DFT results

amorphous InGaZnO4 with 6.9 OH per nm², reaction O-H* + Hf(NMe2)4 → O-Hf(NMe2)3* + HNMe2 (Hf(NMe2)4 = tetrakis(dimethylamido)hafnium) at a full inhibitor layer of (dimethylamino)trimethylsilane (bound by SiMe3(NMe2) + H* → SiC3H9* + C2H7N; 3.4 per nm²), less one molecule per cell,, 1.16 nm² cell / r2SCAN+rVV10 (remark: not checked against measurements; one patch of a glass that a learned potential made; the slab has a lower form) / transition-state energy relative to the separated reactants: 0.18 eV / activation energy from the adsorbed state: 0.98 eV / transition-state destabilization by the inhibitor (positive if raised), inhibited minus uninhibited surface at their respective best sites: 2.16 eV / reaction energy from the separated reactants to the adsorbed products: -0.54 eV / energy of the separated products relative to the separated reactants: -0.52 eV
Zn/Hf co-substituted wurtzite AlN with cation-site fractions of 16.7% Zn and 16.7% Hf, (0001) film at 0% biaxial strain, one quasi-random Al32Zn8Hf8N48 cell, single domain / r2SCAN meta-GGA (remark: the same calculation in r2SCAN+rVV10 missed its lab check) / clamped-film piezoelectric coefficient d33,f along the film normal: 7.65 pm/V
gas-phase protolysis Pt(CH3)2(cod) + CH3OH → Pt(CH3O)(CH3)(cod) + CH4, cod: 1,5-cyclooctadiene / ωB97X-D3(BJ) / activation entropy at 298 K and 1 bar relative to the separated reactants on the singlet surface: -177.8 J/(mol K) / ΔZPVE from the separated reactants to the singlet TS: -6.0 kJ mol⁻¹
unsupported (111) nanosheet of 5 cation layers taken from the cubic P-43m polymorph of HfO2, with 4 H2O taken up on each face per 44 Å² cell / r2SCAN on r2SCAN+rVV10 geometries (remark: the same calculation in r2SCAN+rVV10 missed its lab check; the film left that phase as it relaxed, and what it became depends on the search; the bare film was held to its symmetry) / binding energy per adsorbed H2O relative to the pristine film (negative for favorable binding): -1.204 eV
electron-induced heterolysis C4H2 → CHCC⁺ + CH⁻ in the gas phase, parent molecule: butadiyne / PBE0-D3(BJ)//ωB97X-D3(BJ) (remark: not checked against measurements) / reaction threshold energy from thermochemistry at 0 K: 16.82 eV
rock salt AlN with B on 8.33% of the cation sites, stress-free, one quasi-random Al44B4N48 cell / HSE06 on r2SCAN+rVV10 geometries (remark: the same calculation in r2SCAN+rVV10 missed its lab check) / energy referenced to the wurtzite polymorph: 371.5 meV per formula unit
Mo3Si film grown by thermal ALD from sequential Mo(C6H6)2 and SiH4 exposures, in that order, on Si-terminated Mo3Si(110), doses: 10 Pa for 2 s then 100 Pa for 10 s, with 5 s purges / a mean-field microkinetic model on rev-vdW-DF2 (worse than guessing on published processes) (remark: this model missed its lab check; the model has no sink for the precursor's carbon, so any that stays limits growth; no growth of Mo3Si, with solid SiC favoured; that may be false, as this functional puts deposition too far uphill; not yet steady) / net Mo atom uptake per ALD cycle at 200 °C: 0.00 atoms/nm² / net Si atom uptake per ALD cycle at 200 °C: 0.0094 atoms/nm²
the gas-phase dissociative ionization e⁻ + InH2(OSiMe3) → InH2 + OSiMe3⁺ (rearranged) + 2 e⁻ / r2SCAN-D4//ωB97X-D3(BJ) (remark: not checked against measurements) / reaction threshold energy from thermochemistry at 0 K: 10.05 eV